According to PBEsol, the monoclinic YNbO4 (001) surface (space group P2/c) (5.3 Å thin film) has a mean distance to the nearest neighbour of 1.919 Å, a distance between the film's outermost nuclei of 4.524 Å and a shortest distance between two atoms of 1.832 Å.
At the PBE level, the orthorhombic AgTlTe (010) surface (space group Pnma) (4.9 Å thin film) shows a mean distance to the nearest neighbour of 2.899 Å, a distance between the film's outermost nuclei of 3.614 Å and a shortest distance between two atoms of 2.734 Å.
At the rVV10 level, a 2D sheet of rhombohedral CrSiTe3 (space group R-3) (layer number N = 1) shows a mean distance to the nearest neighbour of 2.557 Å, a height between the outermost atoms of 3.493 Å and a lattice constant a of 6.866 Å.
At the PBEsol level, the hexagonal MoIr (11-20) surface (space group P-6m2) (9.6 Å thin film) shows a mean distance to the nearest neighbour of 2.622 Å, a distance between the film's outermost nuclei of 7.996 Å and a shortest distance between two atoms of 2.578 Å.
According to PBE+D3(BJ), a 2D sheet of trigonal VSe2 (space group P-3m1) (layer count 3) (remark: not the ground state) has a mean distance to the nearest neighbour of 2.473 Å, a height between the outermost atoms of 15.17 Å and a mean spacing of the layers of 5.996 Å.
At the PBEsol level, the trigonal TaWMoP3 (11-20) surface (space group P3m1) (6.5 Å thin film) shows a mean distance to the nearest neighbour of 2.405 Å, a distance between the film's outermost nuclei of 5.154 Å and a shortest distance between two atoms of 2.347 Å.
According to PBE+D3(BJ), a sheet of MoTe2 (space group P21/m) (2 layers) has a mean distance to the nearest neighbour of 2.732 Å, a height between the outermost atoms of 10.80 Å and a mean spacing of the layers of 6.684 Å.
According to PBEsol, the orthorhombic Co2NiSi6 (100) surface (space group Immm) (7.5 Å thin film) has a mean distance to the nearest neighbour of 2.299 Å, a distance between the film's outermost nuclei of 5.795 Å and a shortest distance between two atoms of 2.272 Å.
According to PBE, the orthorhombic PbSnO2 (110) surface (space group Imma) (5.9 Å thin film) has a mean distance to the nearest neighbour of 2.185 Å, a distance between the film's outermost nuclei of 4.198 Å and a shortest distance between two atoms of 2.144 Å.
According to PBEsol, the Pt2Mo-type VNi2 (010) surface (space group Immm) (8.8 Å thin film) has a mean distance to the nearest neighbour of 2.459 Å, a distance between the film's outermost nuclei of 7.034 Å and a shortest distance between two atoms of 2.427 Å.
According to r2SCAN, the 3R-LaCuO2 (11-20) surface (3.9 Å thin film) has a mean distance to the nearest neighbour of 1.896 Å, a distance between the film's outermost nuclei of 1.749 Å and a shortest distance between two atoms of 1.781 Å.
At the PBE level, the hexagonal Na3Sb (10-10) surface (4.6 Å thin film) shows a mean distance to the nearest neighbour of 2.869 Å, a distance between the film's outermost nuclei of 3.114 Å and a shortest distance between two atoms of 2.789 Å.
According to r2SCAN, the α-quartz BeF2 (0001) surface (10.4 Å thin film) has a mean distance to the nearest neighbour of 1.507 Å, a distance between the film's outermost nuclei of 9.498 Å and a shortest distance between two atoms of 1.401 Å.
At the PBE level, the trigonal Ga2AlN3 (11-20) surface (space group P3m1) (8.0 Å thin film) shows a mean distance to the nearest neighbour of 1.887 Å, a distance between the film's outermost nuclei of 6.529 Å and a shortest distance between two atoms of 1.805 Å.
According to PBEsol, the rhombohedral PtCuAl4 (11-20) surface (space group R-3m) (8.2 Å thin film) has a mean distance to the nearest neighbour of 2.472 Å, a distance between the film's outermost nuclei of 6.108 Å and a shortest distance between two atoms of 2.422 Å.
At the PBE+D3(BJ) level, a 2D sheet of monoclinic SnPtSe4 (space group P2/m) (layer number N = 1) shows a mean distance to the nearest neighbour of 2.558 Å, a height between the outermost atoms of 3.038 Å, a lattice constant a of 3.767 Å and a lattice constant b of 6.507 Å.
At the PBEsol level, the (110) surface of rock-salt TiN (space group Fm-3m) (13.4 Å film) shows a mean distance to the nearest neighbour of 2.050 Å, a distance between the film's outermost nuclei of 11.83 Å and a shortest distance between two atoms of 1.968 Å.
At the PBE+D3(BJ) level, a 2D sheet of rhombohedral InSbSTe2 (space group R3m) (layer count 2) shows a mean distance to the nearest neighbour of 2.849 Å, a height between the outermost atoms of 16.21 Å and a mean spacing of the layers of 9.419 Å.
At the PBEsol level, the (010) surface of Ga3AlP2As2 (space group Cm) (7.9 Å film) shows a mean distance to the nearest neighbour of 2.361 Å, a distance between the film's outermost nuclei of 6.537 Å and a shortest distance between two atoms of 2.325 Å.
At the PBE level, the (010) surface of SnGeO4 (space group Cmmm) (13.3 Å film) shows a mean distance to the nearest neighbour of 1.956 Å, a distance between the film's outermost nuclei of 12.60 Å and a shortest distance between two atoms of 1.870 Å.
At the PBE level, the rhombohedral ZnGeN2 (11-20) surface (space group R3m) (9.7 Å thin film) shows a mean distance to the nearest neighbour of 1.874 Å, a distance between the film's outermost nuclei of 8.685 Å and a shortest distance between two atoms of 1.773 Å.
According to PBEsol, the rhombohedral MoB2 (11-20) surface (4.5 Å thin film) has a mean distance to the nearest neighbour of 1.886 Å, a distance between the film's outermost nuclei of 3.096 Å and a shortest distance between two atoms of 1.660 Å.
According to r2SCAN, the cubic BAs (110) surface (space group F-43m) (15.2 Å thin film) has a mean distance to the nearest neighbour of 2.049 Å, a distance between the film's outermost nuclei of 13.87 Å and a shortest distance between two atoms of 1.999 Å.
According to LDA, the rhombohedral Ba2PCl (11-20) surface (space group R-3m) (6.8 Å thin film) has a mean distance to the nearest neighbour of 3.064 Å, a distance between the film's outermost nuclei of 4.399 Å and a shortest distance between two atoms of 3.014 Å.